Computed values

## wurtzite Al0.67Sc0.33N with Ca on 8.33% of the cation sites and Hf on 8.33% of the cation sites, stress-free, one quasi-random Al24Sc16Hf4Ca4N48 cell
HSE06 results
remark: the same calculation in r2SCAN+rVV10 missed its lab check; functionals disagree widely
k_t^2: 33.1 %

## gaseous PH2(SiH3)⁻, doublet, anion of: (silyl)phosphine
ωB97X-D3(BJ) results
remark: the ion is at best metastable
q_Hirshfeld(P): -0.32 e
q_Hirshfeld of each terminal H on the central P: -0.05 e
net Hirshfeld charge of the SiH3 fragment: -0.58 e
integrated spin density on the P atom (Hirshfeld partitioning): 0.35
Hirshfeld ρ_s per terminal H at the central P: 0.01
Hirshfeld spin population of the silyl group: 0.62

## cubic boron arsenide (F-43m, cubic), interstitial chromium atom, neutral
HSE06 results
remark: from a small supercell, whose images affect the defect strongly
direction-independent on-site spring constant k of chromium: 19.7 eV/Å²

## reaction Ru(EtCp)(dmpd)* → Ru(dmpd)* + (EtCp)* on Ru(0001) precovered with 0.6 (EtCp) per nm², 1.59 nm² cell, dmpd: 2,4-dimethylpentadienyl
optB88-vdW//rev-vdW-DF2 results
remark: the same calculation in rev-vdW-DF2 missed its lab check on clean surfaces' barriers; any barrier to entering the layer is left out; DFT didn't follow the whole path; the saddle is mainly another motion than the bond's breaking
E_TS − E(gas-phase reactant): -0.19 eV

## scission of surface-bound Ir(CH2CHCH2)3 into surface-bound Ir(CH2CHCH2)2 and CH2CHCH2 on Ir(211)
optB88-vdW//rev-vdW-DF2 results
remark: this method puts whole depositions too far uphill
reaction energy with each species adsorbed separately: -1.48 eV

## cleavage of the Si–O bond by aqueous HF2⁻ in the SiF3-OSi(OH)3 cluster model of SiO2, 3 further explicit waters, etchant at 1 mol/L, associative path
r2SCAN-D4/SMD//B3LYP-D4 results
remark: this method missed its lab check; the change with temperature is unreliable
log10(k_Eyring/s⁻¹) per bond at 80 °C with 1 mol/L etchant: 8.6

## clean Si(001)-(2×1) with rebonded SB steps, reaction SiH3Cl(g) → SiH2Cl* + H* (dissociative adsorption) at the two atoms of the upper terrace's last dimer (bare Si and bare Si), 4.73 nm² cell
rev-vdW-DF2//r2SCAN+rVV10 results
remark: r2SCAN+rVV10 missed its lab check on barriers; the steps were kept buckled, though a level form with spins is lower in some methods
activation barrier relative to the adsorbed state: 0.19 eV
saddle-point energy relative to the separated reactants: -0.19 eV
reverse barrier: 1.77 eV
overall energy barrier (largest rise from any state to a later one): 0.19 eV

## a-InGaZnO4 obtained at a quenching rate of 3 K ps⁻¹, O atom (bonded to 2 In, 1 Ga and 1 Zn; 3.07 Å from the defect) at an O vacancy holding two H (charge 0; as two H on metals; the missing O was bonded to 2 In and 1 Ga; nearest metals Ga at 1.9 Å, In at 2.0 Å, In at 2.5 Å, Zn at 3.1 Å and Ga at 3.4 Å)
r2SCAN results
remark: not checked against measurements; a learned potential made the glass; with the core hole its sign may differ
initial-state O 1s core-level binding energy shift relative to the O average in the defect-free film: -0.07 eV
initial-state oxygen 1s core-electron binding energy minus that of the same atom without the defect: -0.04 eV

## low-cristobalite SiO2 (101) facet terminated by single silanols at 4.9/nm², surface O atom (bonded to H and Si, and to Hf of the adsorbate; level with the adsorbate-free surface's top heavy atom) beside the adsorbed product of the step O-HfCl3* + MeOH → O-HfCl2(OMe)* + HCl (earlier: HfCl4 binds at O-H and loses Cl as HCl), coverage 0.61 per nm²
r2SCAN+rVV10 results
remark: the product may have lower forms
interatomic distance between bonded O and H atoms: 0.97 Å
interatomic distance between bonded O and Si atoms: 1.67 Å
substrate–adsorbate bond distance d(O–Hf): 2.38 Å

## zinc blende Al0.67Sc0.33N with Gd on 16.7% of the cation sites, stress-free, one quasi-random Al24Sc16Gd8N48 cell
r2SCAN+rVV10 results
effective coordination number of N: 3.6
average length of bonds to N: 2.001 Å

## gaseous FeOCl2, name: dichlorooxoiron
ωB97X-D3(BJ) results
harmonic frequency 1 of 6 (lowest to highest): 104 1/cm
harmonic frequency 2 of 6 (lowest to highest): 124 1/cm
harmonic frequency 3 of 6 (lowest to highest): 142 1/cm
harmonic frequency 4 of 6 (lowest to highest): 387 1/cm
harmonic frequency 5 of 6 (lowest to highest): 516 1/cm
harmonic frequency 6 of 6 (lowest to highest): 994 1/cm

## Mg5Hg3 (P63/mcm), r2SCAN structure
HSE06 results
⟨v_F⟩: 10.7 ×10⁵ m/s

## niobium trialuminide (Al3Nb) (I4/mmm, tetragonal), aluminum on the niobium site, D022 structure
r2SCAN + dilute-defect thermodynamics results
remark: not checked against measurements
effective energy of formation of the defect at low temperature, stoichiometric crystal: 2.75 eV

## tungsten (W) (Im-3m, cubic), substitutional cobalt
PBEsol results
local magnetic moment of the Co defect atom, positive when parallel to the cell's total moment: 1.42 μB

## RhAl (Pm-3m), free-standing 0.57 nm diameter [111] nanowire, 10 atoms per repeat, as Al5Rh5, 300 K, current along the wire
PBEsol + non-self-consistent spin-orbit coupling on rescaled r2SCAN geometries results
remark: not checked against measurements
ballistic conductance G with a rigid -0.2 eV shift of the Fermi level: 1.88 G₀
ballistic conductance G with a rigid -0.1 eV shift of the Fermi level: 1.88 G₀
ballistic conductance G with a rigid +0.1 eV shift of the Fermi level: 2.72 G₀
ballistic conductance G with a rigid +0.2 eV shift of the Fermi level: 2.71 G₀

## cubic dysprosium oxide, substitutional tantalum on the dysprosium site, on the 24d site with 6 O neighbours at a mean 2.28 Å
DD-RSH-CAM results
remark: spin-orbit coupling matters here, and is left out; less sure for a partly filled d or f shell; a charge may not be stable; the host's gap may be too wide
trap level E_t − E_v (+2/+1): 5.57 eV
trap depth E_c − E_t (+2/+1): 1.17 eV
trap level E_t − E_v (+1/0): 5.76 eV
trap depth E_c − E_t (+1/0): 0.97 eV

## Si_Hf at the 180° domain wall on (010) in polar orthorhombic HfO2 (space group Pca2_1), with the tetragonal pattern reversed and the polar layers in register, which is locally Pbca, charge 0, defect at (0, 0, 0) of the non-polar parent's cell, one defect per 106 Å² of wall, wall moving with oxygen crossing the cation plane
r2SCAN on r2SCAN+rVV10 geometries results
remark: not checked against measurements
ΔE‡ of the domain-wall step through the defect, easier direction: 1.019 eV
energy barrier for the DW to step through the point defect, hard direction of motion: 1.452 eV
overall energy barrier for the domain wall to pass the defect, easier direction: 1.912 eV
E_a for domain-wall motion past the defect (overall, hard direction): 1.920 eV
E_b of the pristine domain wall (same wall area): 1.609 eV

## dissociation of SiClN(C(CH3)(NCH(CH3)2))(CH(CH3)2)* into iPr-amd* and SiCl* on Si-terminated NiSi2(111), iPr-amd: N,N'-diisopropylacetamidinate
RPBE//rev-vdW-DF2 results
remark: the barrier may be too low, as DFT didn't follow the whole path
E_a from the adsorbed reactant: 0.61 eV

## a-In–Ga–Zn–O with cation ratio In:Ga:Zn = 1:4:1, O atom (bonded to 1 In and 2 Ga; 2.84 Å from the defect) at an O vacancy (charge 0; the missing O was bonded to 1 In and 2 Ga; nearest metals Ga at 1.6 Å, Ga at 1.7 Å, In at 2.0 Å, Ga at 3.0 Å and Ga at 3.3 Å)
r2SCAN results
remark: such values missed their lab check; a learned potential made the glass
¹⁷O quadrupole coupling C_Q (eQV_zz/h): 5.49 MHz
η_Q: 0.21

## *CH3CHCH2 → *CH3CHCH + *H on CoSi2(111) (Si-terminated)
rev-vdW-DF2 results
remark: not checked against measurements
reaction energy with each species adsorbed separately: -0.34 eV

## Hf(CH3)Cp adsorbed on Si-terminated HfSi(210) (axes b < c < a)
rev-vdW-DF2 results
remark: this method missed its lab check
formation energy referenced to solid Hf and gas-phase CH4 and H2: 3.88 eV

## hexagonal boron nitride, substitutional barium on the boron site
r2SCAN+rVV10 results
remark: the spin is unsure
number of unpaired electrons in the +1 charge state: 2
number of unpaired electrons in the 0 charge state: 1
number of unpaired electrons in the -1 charge state: 0.0

## a-SiO2 with one OH per six Si and one extra Al atom, mean over cells' lowest sites
r2SCAN results
remark: not checked against measurements; the glass is a bond-switching model
trap level E_t − E_v (+3/+1): 0.90 eV

## breaking of the P–O linkage by the OH⁻ ion in water for phosphosilicate glass modeled as the PO(OH)2-OSi(OH)3 cluster, 3 further explicit waters, etchant at 1 mol/L, direct path with no adduct
ωB97M-V/SMD//B3LYP-D4 results
remark: this method missed its lab check
Gibbs energy change ΔG for forming the prereaction complex from the separated reactants at 25 °C: -94.6 kJ mol⁻¹
Gibbs energy of the transition state relative to the separated reactants (P-O forms, P-O breaks and H transfer, 25 °C): 31.2 kJ/mol
free energy of the product complex with respect to the isolated reactants at 25 °C: -91.3 kJ mol⁻¹

## beta-gallium oxide (C2/m, monoclinic), substitutional beryllium on the gallium site, tetrahedral Ga site, charge -1, no free-carrier scattering, 1e20 defects/cm³
HSE06 (partly with r2SCAN force constants) + T-matrix and Boltzmann transport results
remark: the same calculation in r2SCAN missed its lab check on dopants that give free carriers; the defect's scattering is probably a little low; the change in the bonds probably reaches beyond the atoms calculated; the longest shear waves are probably too slow
mean defect scattering rate of 1 THz phonons: 0.11 ns⁻¹

## threefold-coordinated Ga with a dangling bond, bonded to two As and one O, near the interface of Al2O3 on the Ga-terminated GaAs(001) surface, 0.8 Å into the GaAs from interface 1, the upper cation-terminated (001) face of GaAs against Al2O3, total charge 0, reaction: Ga-H → H in one of that atom's back bonds
r2SCAN results
remark: one path at one site in one model; only H's modes are counted; not checked against measurements
forward-barrier shift from zero-point motion with hydrogen: -0.049 eV
zero-point energy correction to the forward activation energy, with deuterium: -0.034 eV
ΔZPE of the reverse barrier with hydrogen: -0.044 eV
zero-point vibrational energy correction to the reverse activation barrier, deuterium isotope: -0.031 eV
zero-point vibrational energy (ZPVE) correction to the energy of reaction, with H: -0.004 eV
reaction ZPE change, products minus reactants, with D: -0.003 eV

## anatase TiO2 (I41/amd), Cu on Ti's site, charge -1, spin 1, about D2d symmetry, nucleus: Cu with 6 O at 1.96 to 1.99 Å, part of the defect and with the most spin
r2SCAN on HSE06 geometries results
remark: transition-metal guests' couplings missed their lab check; much of the isotropic part may be the PAW potential's error; the orbital term is left out, and may be large
⁶³Cu isotropic hyperfine constant: -228 MHz

## zinc-blende SiGe (F-43m), Ni on Si's site, an ordered alloy, net spin 1 μB at charge -1 and 2 μB at charge -2
HSE06 results
remark: the spin is unsure
mass-weighted displacement ΔQ between charge states -1 and -2: 2.23 amu^½ Å
largest atom displacement on changing charge state, -1/-2: 0.09 Å

## non-crystalline Si3N4 with 4.3 surface NH2 and 4.3 surface NH per square nanometer, reaction Mo(C6H6)2 → Mo(C6H6)* + C6H6 at a full inhibitor layer of acetic acid (bound by AcOH + NH2* → C2H3O2* + NH3; 4.3 per nm²), 1.16 nm² cell, gas at 10 Pa
transition-state theory on HSE06-D3(BJ)//r2SCAN+rVV10 results
remark: not checked against measurements; a structure isn't fully relaxed; from a constrained structure, not a true saddle; its edge-sharing tetrahedra may be unusually reactive; one patch of a glass that a learned potential made; the slab has a lower form; the true top may be higher; with estimated vibrations
log₁₀ of the net reaction rate per surface site (s⁻¹) at 150 °C, side reactions ignored: -13.1
log₁₀ of the net reaction rate per surface site (s⁻¹) at 250 °C, side reactions ignored: -10.0
log₁₀ of the net reaction rate per surface site (s⁻¹) at 350 °C, side reactions ignored: -7.9

## N in place of one Ta atom 1.2 Å below the Si-terminated TaSi2(10-12) surface, N relaxes off the site
rev-vdW-DF2 results
height h of N above the top atoms of the bare surface: -0.82 Å
Δr(N) relative to the lattice site: 1.39 Å
distance between N and the closest Si atom: 1.79 Å
partial charge on N from Bader analysis: -2.21 e
Δr_max (host atoms): 0.63 Å

## a free-standing (01-12) film of 14 cation layers cut from α (corundum, R-3c) Al2O3, indexed on a 4.8 × 4.8 × 13.0 Å cell, bare
r2SCAN+rVV10 results
remark: not checked against measurements
ECN of cation layer 7 from each surface, averaged over the two sides: 5.8

## gas-phase dissociation ZnCl(hmds)⁻ → ZnCl + hmds⁻, hmds: bis(trimethylsilyl)amido
ωB97M-V//ωB97X-D3(BJ) results
remark: not checked against measurements
ΔE_diss(0 K): 2.06 eV